* InGaZnO4(11-20) [R3m]/ScBO3(10-11) [R-3c] heterointerface: r²SCAN+rVV10 with HSE06 band edges VBM of InGaZnO4 relative to ScBO3 1.04 eV, CBM of InGaZnO4 relative to ScBO3 -2.29 eV